Q: What does PET-MAD (a learned potential) give for oxygen on Ru(0001), after 1000 L of O2 at 250 K?
A: The adsorption energy of the last-adsorbed oxygen atoms is -2.10 eV and the mean adsorption energy of oxygen is -3.04 eV.

Q: What does PET-MAD (a learned potential) give for C migration along the Si⁰–Si³⁺–O path at the Si(110)/SiO₂ interface under -4.0% strain (model G, entry 7, Si–Si bond length 2.42 Å, Si–O–Si angle 128°)?
A: The defect formation energy E_form, taking the atom in crystalline silicon as the reference is 0.624 eV and the ΔE of the hop is 3.26 eV.

Task: estimate the a tunnelling model on r2SCAN (VASP, relaxed) result for B at film void site 3 (neighbors Ti ×3, Ge ×4, Si ×1) in a-Ti₀.₅₀(Si,Ge)0.50/Si₀.₅Ge₀.₅ contact stack sample #16.
Answer: log10 of the specific contact resistivity in Ω·cm² -9.23

Task: estimate the PET-MAD (a learned potential) result for the C-doped Mo Σ9(114) GB (C at interstitial sites 1 and 3, loose host site vacant, 2× cell).
Answer: E_seg per defect -0.997 eV, grain-boundary energy γ_GB 1.74 J/m^2 and GB excess volume 0.685 Å